Pd2ZrSr (P4/mmm, #123) by DFT-LDA => electronic DOS in a window of about ±0.2 eV centered on the Fermi energy 0.630 states/eV per atom, avg. Fermi velocity v_F 3.945 10⁵ m/s
TiSc2B6 (P6/mmm, #191) by TM => electronic DOS in a window of about ±0.2 eV centered on the Fermi energy 0.270 states/eV per atom
Mo2WNb (F-43m, #216), (110) surface, 4.5 Å thick by r²SCAN+SOC => electronic DOS in a window of about ±0.2 eV centered on the Fermi energy 0.974 states/eV per atom
CuRh6Mg5 (Immm, #71), (001) surface, 19.4 Å thick by r2SCAN meta-GGA => electronic DOS in a window of about ±0.2 eV centered on the Fermi energy 0.864 states/eV per atom
AgYSi (Pnma, #62), (001) surface, 11.9 Å thick by WC => electronic DOS in a window of about ±0.2 eV centered on the Fermi energy 0.363 states/eV per atom
Rh3Zr2Hf, (001) slab, ≈15-Å-thick layer, indices in the ordered crystal's lattice basis by HSE06 hybrid DFT => electronic DOS in a window of about ±0.2 eV centered on the Fermi energy 0.356 states/eV per atom
AlNb5 (Cmmm, #65), (010) surface, 13.6 Å thick by r²SCAN+SOC => electronic DOS in a window of about ±0.2 eV centered on the Fermi energy 0.955 states/eV per atom
InGa2BAs4 (R3m) by r2SCAN meta-GGA => electronic DOS in a window of about ±0.2 eV centered on the Fermi energy 0.030 states/eV per atom
Na6CdGe2 (C2/m), (010) surface, 5.2 Å film by r2SCAN meta-GGA => electronic DOS in a window of about ±0.2 eV centered on the Fermi energy 0.212 states/eV per atom
CaSr2 (I4/mmm, #139), (110) surface, 5.8 Å thick by DFT (PBEsol) => electronic DOS in a window of about ±0.2 eV centered on the Fermi energy 1.223 states/eV per atom
ZrGe (zirconium monogermanide) (Pnma, #62), (001) surface, 8.1 Å thick by DFT-LDA => electronic DOS in a window of about ±0.2 eV centered on the Fermi energy 0.614 states/eV per atom
CuPtLa3 (C2/m, #12), (010) surface, 8.1 Å thick by HSE06 hybrid DFT => electronic DOS in a window of about ±0.2 eV centered on the Fermi energy 0.717 states/eV per atom
NbZr2HfN4 (R3m, #160), (11-20) surface, 4.8 Å thick by r²SCAN+SOC => electronic DOS in a window of about ±0.2 eV centered on the Fermi energy 0.487 states/eV per atom
Sc2RuGeSi (C2/m), (010) surface, 4.0 Å film by HISS => electronic DOS in a window of about ±0.2 eV centered on the Fermi energy 0.483 states/eV per atom
Ni4PdS8 (F-43m, #216), (001) surface, 14.2 Å thick by r²SCAN+rVV10 => electronic DOS in a window of about ±0.2 eV centered on the Fermi energy 0.490 states/eV per atom
YPtAl (Pnma), (010) surface, 4.4 Å film by r2SCAN meta-GGA => electronic DOS in a window of about ±0.2 eV centered on the Fermi energy 0.704 states/eV per atom
HfB12 (hafnium dodecaboride) (Fm-3m, #225), (001) surface, 7.3 Å thick by r²SCAN+rVV10 => electronic DOS in a window of about ±0.2 eV centered on the Fermi energy 0.202 states/eV per atom
NiGe (nickel germanide), (10-10) slab, thickness ≈ 10 Å by DFT-LDA => electronic DOS in a window of about ±0.2 eV centered on the Fermi energy 0.687 states/eV per atom
CuSc2Ge2 (C2/m, #12) by vdW-DF3-opt1 => electronic DOS in a window of about ±0.2 eV centered on the Fermi energy 0.633 states/eV per atom
InPtSr (P-62m, #189), (10-10) surface, 19.7 Å thick by HSE06 hybrid DFT => electronic DOS in a window of about ±0.2 eV centered on the Fermi energy 0.453 states/eV per atom
ZnRh3La2 (P6_3/mmc, #194), (10-10) surface, 4.8 Å thick by DFT (PBEsol) => electronic DOS in a window of about ±0.2 eV centered on the Fermi energy 1.035 states/eV per atom
GaIrSrBa (R3m, #160), (11-20) surface, 4.3 Å thick by DFT (PBEsol) (remark: doubtful) => electronic DOS in a window of about ±0.2 eV centered on the Fermi energy 0.682 states/eV per atom
Hf3Si, (111) slab, around 7 angstroms thick, outermost hafnium swapped out for titanium by DFT (PBEsol) => electronic DOS in a window of about ±0.2 eV centered on the Fermi energy 1.470 states/eV per atom, spin polarization near the Fermi level 4.02 %, largest local magnetic moment (spin contribution) 0.202 μ_B
SrPdP (P63/mmc), (11-20) surface, 4.1 Å film by r²SCAN+SOC (remark: doubtful) => electronic DOS in a window of about ±0.2 eV centered on the Fermi energy 0.686 states/eV per atom